the CaCoPdGe$_2$ (100) surface [I$\bar{4}$m2, #119] (t$_{film}$ = 4.1 Å) was studied in GGA-PBEsol, where its density of states within about 0.2 eV of the Fermi energy equals 0.708 states/eV per atom and its maximum site-projected spin moment equals 0.000 μ_B.
Within HSE06 hybrid DFT, the SrRhBi (010) surface [P2$_1$/m, #11] (t$_{film}$ = 6.8 Å) is found to have a density of states within about 0.2 eV of the Fermi energy of 0.658 states/eV per atom.
The (001) surface of AuCu3Al2 [I41/amd] (5.7 Å film) was studied in r2SCAN meta-GGA (remark: doubtful), where its density of states within about 0.2 eV of the Fermi energy equals 0.262 states/eV per atom.
The (100) surface of TaCo5 [Cmmm] (7.1 Å film) was studied in DFT-LDA, where its density of states within about 0.2 eV of the Fermi energy equals 1.487 states/eV per atom, its degree of spin polarisation around E$_F$ equals -60.94 % and its maximum site-projected spin moment equals 1.576 μ_B.
Within GGA-PBEsol, the (110) surface of PuBi [Fm-3m] (11.1 Å film) (remark: not the ground state) is found to have a density of states within about 0.2 eV of the Fermi energy of 5.399 states/eV per atom, a degree of spin polarisation around E$_F$ of 93.21 % and a maximum site-projected spin moment of 5.148 μ_B.
The (110) surface of RuPt8 [I4/mmm] (5.9 Å film) was studied in r2SCAN+SOC, where its density of states within about 0.2 eV of the Fermi energy equals 1.452 states/eV per atom.
Within BLYP, a (11$\bar{2}$0) surface slab of CoNiCu$_3$ (~7 Å thick, outermost Co replaced by Pt) is found to have a density of states within about 0.2 eV of the Fermi energy of 0.747 states/eV per atom, a degree of spin polarisation around E$_F$ of -50.84 % and a maximum site-projected spin moment of 1.610 μ_B.
the Zr$_2$Pd$_4$ZnAl (10$\bar{1}$0) surface [P$\bar{3}$m1, #164] (t$_{film}$ = 11.1 Å) was studied in DFT-LDA, where its density of states within about 0.2 eV of the Fermi energy equals 0.586 states/eV per atom.
Within optB86b-vdW, the CaPtGe (001) surface [P2$_1$/c, #14] (t$_{film}$ = 13.9 Å) is found to have a density of states within about 0.2 eV of the Fermi energy of 0.521 states/eV per atom.
Within GGA-PBEsol, the Zr$_3$Au$_2$Zn$_4$ (001) surface [C2/m, #12] (t$_{film}$ = 21.0 Å) is found to have a density of states within about 0.2 eV of the Fermi energy of 0.649 states/eV per atom.
A (100) surface slab of YAuCuSi$_2$ (~10 Å thick, outermost Au replaced by Ag) was studied in HISS, where its density of states within about 0.2 eV of the Fermi energy equals 0.241 states/eV per atom.
Within r2SCAN meta-GGA, TaW2B4 [Immm] is found to have a density of states within about 0.2 eV of the Fermi energy of 0.290 states/eV per atom.
Within r2SCAN meta-GGA, a (110) surface slab of ZrTiCu (around 9 Å in thickness) is found to have a density of states within about 0.2 eV of the Fermi energy of 1.276 states/eV per atom.
Within GGA-PBEsol, BaMgPt$_2$Al [I$\bar{4}$m2, #119] is found to have a density of states within about 0.2 eV of the Fermi energy of 0.445 states/eV per atom, a VRH shear modulus G of 26.73 GPa, an E$_{Hill}$ of 72.46 GPa, a stiffness matrix element C11 of 111.0 GPa, a stiffness matrix element C12 of 58.88 GPa and a stiffness matrix element C13 of 73.21 GPa.
the LaPdGeP (100) surface [P4/nmm, #129] (t$_{film}$ = 12.5 Å) was studied in r2SCAN+SOC, where its density of states within about 0.2 eV of the Fermi energy equals 0.469 states/eV per atom.
Within r2SCAN+D3(BJ)-ATM+SOC, the Sc$_4$TiSb$_5$ (001) surface [I4/mmm, #139] (t$_{film}$ = 14.4 Å) is found to have a density of states within about 0.2 eV of the Fermi energy of 0.333 states/eV per atom.
Within vdW-DF-C09, the NbSiSb (101) surface [P4/nmm, #129] (t$_{film}$ = 13.3 Å) is found to have a density of states within about 0.2 eV of the Fermi energy of 0.592 states/eV per atom.
Within HSEsol, MnAuAg [I4mm, #107] is found to have a density of states within about 0.2 eV of the Fermi energy of 0.322 states/eV per atom, a degree of spin polarisation around E$_F$ of -23.59 % and a maximum site-projected spin moment of 4.407 μ_B.
Within r2SCAN meta-GGA, Cu$_2$GeSe$_2$Te [Imm2, #44] is found to have a density of states within about 0.2 eV of the Fermi energy of 0.049 states/eV per atom.
the HfSbTe (100) surface [Immm, #71] (t$_{film}$ = 9.6 Å) was studied in TM, where its density of states within about 0.2 eV of the Fermi energy equals 0.285 states/eV per atom.
W$_3$RuIr$_2$ [P4/mmm, #123] was studied in HSE06 hybrid DFT, where its density of states within about 0.2 eV of the Fermi energy equals 0.487 states/eV per atom.
the Y$_6$GaSn$_2$ (10$\bar{1}$0) surface [P$\bar{6}$2m, #189] (t$_{film}$ = 21.3 Å) was studied in BEEF-vdW, where its density of states within about 0.2 eV of the Fermi energy equals 1.546 states/eV per atom.
Within HSE06 hybrid DFT, the Nb$_5$Mn (110) surface [P4/mmm, #123] (t$_{film}$ = 9.0 Å) is found to have a density of states within about 0.2 eV of the Fermi energy of 0.818 states/eV per atom.
the WPt$_4$Cu$_3$ (100) surface [I4/mmm, #139] (t$_{film}$ = 9.7 Å) was studied in r2SCAN meta-GGA, where its density of states within about 0.2 eV of the Fermi energy equals 0.627 states/eV per atom.
Within HSE12s, the PoSe$_3$ (001) surface [Im$\bar{3}$m, #229] (t$_{film}$ = 11.7 Å) (remark: doubtful) is found to have a density of states within about 0.2 eV of the Fermi energy of 0.419 states/eV per atom.
Within HSE06 hybrid DFT, the (100) surface of ScRhCu2 [I4/mmm] (5.5 Å film) is found to have a density of states within about 0.2 eV of the Fermi energy of 0.376 states/eV per atom.
the V$_5$Se$_4$ (110) surface [I4/m, #87] (t$_{film}$ = 19.5 Å) was studied in GGA-PBEsol, where its density of states within about 0.2 eV of the Fermi energy equals 0.840 states/eV per atom.
the Pd$_6$Sn$_2$Si (10$\bar{1}$0) surface [P$\bar{6}$2m, #189] (t$_{film}$ = 6.0 Å) was studied in HSE06 hybrid DFT, where its density of states within about 0.2 eV of the Fermi energy equals 0.253 states/eV per atom.
Within DFT-LDA, V$_2$W [P$\bar{3}$m1, #164] is found to have a density of states within about 0.2 eV of the Fermi energy of 1.230 states/eV per atom and a mean Fermi velocity ⟨v$_F$⟩ of 3.413 10⁵ m/s.
the Ag$_2$Al (101) surface [P4/nmm, #129] (t$_{film}$ = 11.1 Å) was studied in v2-sregTM, where its density of states within about 0.2 eV of the Fermi energy equals 0.356 states/eV per atom.
Within r2SCAN meta-GGA, the Nb$_2$IrCo$_3$ (10$\bar{1}$0) surface [P6$_3$/mmc, #194] (t$_{film}$ = 12.3 Å) is found to have a density of states within about 0.2 eV of the Fermi energy of 1.177 states/eV per atom.
Y$_2$PtAg [P4/mmm, #123] was studied in r2SCAN meta-GGA (remark: doubtful), where its density of states within about 0.2 eV of the Fermi energy equals 0.617 states/eV per atom.